First-principles data

Task: estimate the TASK result for Sn on Zn's site with added H near the interface of amorphous Al2O3 on ZnO(11-20) (d_int = 2.3 Å (in ZnO, from interface #1)) (remark: one site in one model; a metastable level in HSE06; the same calculation in HSE06 missed its lab check).
Answer: transition level above valence band of ZnO (+2/+1) 0.86 eV